{"formula": "Si(100)-2×1:H, with a single H on every dimer atom", "case": "reaction Ru(C6H6)(chd) → RuC12H14(H)* (in which its Ru-C bond parts, with what it took from the surface in brackets; Ru(C6H6)(chd) = (benzene)(1,3-cyclohexadiene)ruthenium), lateral cell area: 1.18 nm²", "xc": "HSE06-D3(BJ)//r2SCAN+rVV10", "remark": "r2SCAN+rVV10 missed its lab check on barriers; a lower path may exist", "activation barrier from the adsorbed state [eV]": 1.51, "transition-state level, with the zero of energy at the separated reactants [eV]": 0.80}
{"formula": "strained Si(001)-2x1:H (−1.5% in-plane, negative for compression)", "case": "reaction C (second layer) + Si (top layer) → C (top layer) + Si (second layer) (direct exchange between the top two layers; the two bonded atoms swap places directly, with no adatom or vacancy to help), 2.29 nm² slab cell", "xc": "RPBE//r2SCAN+rVV10", "remark": "not checked against measurements; a spin crossing wasn't calculated; a structure isn't fully relaxed; its electronic state is in doubt", "ΔE‡ [eV]": 2.92, "reverse barrier [eV]": 3.27}
{"formula": "amorphous HfO2 with 6.7 OH per nm²", "case": "reaction O-H* + ZrCp(NMe2)3 → O-Zr(C5H5)(NMe2)2* + HNMe2 (first ligand exchange), 1.19 nm² cell", "xc": "RPBE//r2SCAN+rVV10", "remark": "r2SCAN+rVV10 missed its lab check on barriers; a barrierless path may exist; one patch of a glass that a learned potential made", "activation energy from the adsorbed state [eV]": 0.18, "ΔE‡ measured from the infinitely separated reactants [eV]": 0.93}
{"formula": "OH-covered a-SiO2 with 4.1 OH nm⁻²", "case": "reaction O-H* + SiHCl3 → O-SiHCl2* + HCl (first ligand exchange), 1.45 nm² slab cell", "xc": "HSE06-D3(BJ)//r2SCAN+rVV10", "remark": "r2SCAN+rVV10 missed its lab check on barriers; one patch of a glass that a learned potential made", "activation energy from the adsorbed state [eV]": 1.08, "ΔE‡ measured from the infinitely separated reactants [eV]": 0.30, "reverse activation energy from the adsorbed products [eV]": 0.95, "energetic span of the reaction path, desorption included (largest rise from any state to a later one) [eV]": 1.08}
{"formula": "W(110) with a (2×1) overlayer of 0.5 ML O in threefold hollow sites", "case": "reaction aniline → NHPh* + H* (by N-H scission, with the H going to the surface's O), lateral cell area: 1.13 nm²", "xc": "rev-vdW-DF2//r2SCAN+rVV10", "remark": "r2SCAN+rVV10 missed its lab check on barriers", "activation barrier from the adsorbed state [eV]": 0.88, "transition-state level, with the zero of energy at the separated reactants [eV]": -0.31}
{"formula": "Si0.5Ge0.5(100)-(2×1) with one F per dimer atom", "case": "etch step (*Ge)2(*SiF)GeF + F(g) → (*Ge)2GeF2 + *SiF• (F• breaking the Ge-Si dimer bond, from the Ge side), lateral cell area of 1.22 nm²", "xc": "RPBE//r2SCAN+rVV10", "remark": "r2SCAN+rVV10 missed its lab check on barriers; a barrierless path may exist; its electronic state is in doubt; one random arrangement of the alloy; semilocal DFT tends to lower or remove radicals' barriers", "activation energy from the initial state [eV]": 0.37, "relative energy of the transition state, with the separated reactants as zero [eV]": -2.59, "reverse barrier [eV]": 0.25}
{"formula": "non-crystalline GeO2", "case": "reaction Ge-O + H2 → Ge-H + H-O of one molecule with one Ge-O bond, at the bond with the lowest-energy activated complex found", "xc": "r2SCAN+rVV10", "remark": "barely checked against measurements; a learned potential made the glass; probably about 0.2 eV too low, to judge by coupled cluster on molecules; reducing the cations instead may be far more favourable", "E_act with respect to the molecule's most favorable state next to the bond [eV]": 1.42}
{"formula": "hydroxylated anatase TiO2(001), with 4.7 terminal OH per nm²", "case": "etch step HF(g) → F (on 1 Ti) + H (on 1 O) (HF splitting its H-F bond, starting over Ti and O), 1.28 nm² cell", "xc": "r2SCAN+rVV10", "remark": "not checked against measurements", "activation energy from the adsorbed state [eV]": 0.14, "relative energy of the transition state, with the separated reactants as zero [eV]": -0.24, "reverse barrier [eV]": 0.38}
{"formula": "amorphous Al2O3 with 7.2 OH per nm²", "case": "reaction O-H* + Ru(C6H6)(chd) → O-Ru(C6H6)(chd·H)* (Ru(C6H6)(chd) = (benzene)(1,3-cyclohexadiene)ruthenium), 1.11 nm² cell", "xc": "HSE06-D3(BJ)//r2SCAN+rVV10", "remark": "r2SCAN+rVV10 missed its lab check on barriers; a lower path may exist; includes a surface proton's move; one patch of a glass that a learned potential made; other bonds change too; the slab has a lower form", "activation barrier from the adsorbed state [eV]": 1.00}
{"formula": "β-Si3N4(0001) with 6.0 OH and 6.0 NH per nm², carrying the product of O-H* + MoO2Br2 → O-MoO2Br* + HBr", "case": "reaction MoO2Br* + H2 → MoHO2* + HBr, lateral cell area: 1.50 nm²", "xc": "ωB97M-V//r2SCAN+rVV10", "remark": "not checked against measurements; the reference surface relaxed to a lower form; the slab has a lower form", "activation barrier from the adsorbed state [eV]": 1.51, "transition-state level, with the zero of energy at the separated reactants [eV]": 1.41, "reaction energy from the separated reactants to the adsorbed products [eV]": 0.91, "reaction energy from the separated reactants to the separated products [eV]": 1.25, "energy of desorption of the volatile product [eV]": 0.34}
{"formula": "clean Si(001)-2×1", "case": "reaction SiH4(g) → SiH3* + H* (dissociative adsorption; SiH3 goes to the Si atom and H to the Ga atom) at the two atoms of one dimer (bare Si and bare Ga), 2.36 nm² cell", "xc": "HSE06-D3(BJ)//r2SCAN+rVV10", "remark": "r2SCAN+rVV10 missed its lab check on barriers; a lower path may exist", "activation energy from the adsorbed state [eV]": 0.79, "ΔE‡ measured from the infinitely separated reactants [eV]": 0.22, "reverse barrier [eV]": 1.62, "energetic span δE, max(Ej − Ei) with state j after state i [eV]": 0.79}
{"formula": "amorphous Ta2O5 with 4.7 OH per nm², carrying the product of Mo(CO)6 → Mo(CO)5* + CO", "case": "reaction Mo(CO)5* + H2 → Mo(CO)5(H2) (which leaves the surface), 1.27 nm² cell", "xc": "rev-vdW-DF2//r2SCAN+rVV10", "remark": "not checked against measurements; one patch of a glass that a learned potential made; the slab has a lower form", "activation barrier from the adsorbed state [eV]": 0.71, "transition-state level, with the zero of energy at the separated reactants [eV]": 0.61, "reaction energy from the separated reactants to the adsorbed products [eV]": 0.24, "reaction energy from the separated reactants to the separated products [eV]": 0.81, "energy of desorption of the volatile product [eV]": 0.57}
{"formula": "bare TiN(100)", "case": "reaction MoF6 → MoF6* (between the inhibitors) at a full inhibitor layer of butanethiol (bound by BuSH → C4H9S* + ½ H2; 5.6 per nm²), less one molecule per cell,, 1.78 nm² cell", "xc": "rev-vdW-DF2//r2SCAN+rVV10", "remark": "not checked against measurements; the adsorbed precursor is ionized, so this holds only at about one per cell; the inhibitors move aside, over an unknown barrier; the reference layer relaxed to a lower form; the top may be a constrained point on the way into the layer", "activation barrier from the adsorbed state [eV]": 0.18}
{"formula": "adsorbate-free Si(001)-2×1 with one P atom on the nearest crystallographically similar top site not bonded to the site", "case": "reaction GeH4(g) → GeH3* + H* (dissociative adsorption) at the two atoms of one dimer (bare Si and bare Si), 2.36 nm² slab cell", "xc": "RPBE//r2SCAN+rVV10", "remark": "r2SCAN+rVV10 missed its lab check on barriers", "activation energy from the adsorbed state [eV]": 0.35, "ΔE‡ measured from the infinitely separated reactants [eV]": 0.34, "reverse barrier [eV]": 2.20}
{"formula": "monolayer MoS2, with one top S in 16 missing", "case": "etch step SOCl2(g) → Cl (on 3 Mo) + SOCl (near the surface, with no covalent bond to it) (SOCl2 breaking its S-Cl bond), 1.40 nm² cell", "xc": "HSE06-D3(BJ)//r2SCAN+rVV10", "remark": "not checked against measurements; the path was followed in a higher electronic state", "activation energy from the adsorbed state [eV]": 0.30, "transition-state energy minus the sum of the isolated reactant energies [eV]": -0.26, "reverse barrier [eV]": 1.39, "overall barrier height (largest energy of any state relative to any preceding state) [eV]": 0.30}
{"formula": "clean Ge(001)-2×1", "case": "reaction GeH4(g) → GeH3* + H* (dissociative adsorption) at the two atoms of one dimer (bare Ge and bare Ge), 2.56 nm² cell", "xc": "rev-vdW-DF2//r2SCAN+rVV10", "remark": "r2SCAN+rVV10 missed its lab check on barriers", "activation energy from the adsorbed state [eV]": 0.67, "ΔE‡ measured from the infinitely separated reactants [eV]": 0.36, "reverse barrier [eV]": 1.64, "energetic span δE, max(Ej − Ei) with state j after state i [eV]": 0.67}